DFT results

compound & case & method & remark & result \\
\hline
hexafluoroacetylacetone (enol form) adsorbed on clean Pt(111) & coverage 0.94 per nm², intact & vdW-DF2 & the same calculation in r2SCAN+rVV10 missed its lab check & binding energy to the surface (negative if bound) -0.28 eV \\
TiCl$_{4}$(ads) on C54-TiSi$_{2}$(111) (Si-term., 17.6 H/nm² preadsorbed) & 1.36 nm² cell & RPBE//rev-vdW-DF2 & the same calculation in rev-vdW-DF2 missed its lab check on clean surfaces; the surface itself rearranges; the layer has a lower arrangement that the search missed; the search may have missed a lower arrangement of the layer; may include a further rebuilding of the surface & ΔE$_{ads}$ (negative for stable adsorption) 0.37 eV \\
CH$_{3}$CH(CH$_{3}$)CH$_{3}$(ads) on Ni$_{2}$Al$_{3}$(10-11) with Al termination & - & rev-vdW-DF2 & this method missed its lab check & ΔE$_{ads}$ (negative for stable adsorption) -0.40 eV; reaction energy of formation from gaseous CH$_{4}$ and gaseous H$_{2}$ 1.50 eV \\
MeOH adsorbed on fluorinated hexagonal La2O3(0001), with 15.0 F per nm² & coverage 0.83 per nm², intact & r2SCAN+rVV10 & not checked against measurements; one of several forms of this termination; the surface is metastable, as it has a lower form; a bond of the surface opens & binding energy to the surface (negative if bound) -0.90 eV \\